crystal & space group & method & net magnetic moment μ [μ_B/atom] \\
\hline
HfSnS$_{4}$ & No. 10 & HSE06+D3 & 0.00 \\
Ge$_{2}$Te$_{2}$Se & No. 36 & r²SCAN+rVV10 & 0.00 \\
alpha-PbO2-type GeO$_{2}$ & No. 60 & r2SCAN meta-GGA & 0.00 \\
MnPd$_{3}$ & No. 194 & r2SCAN meta-GGA & 1.26 \\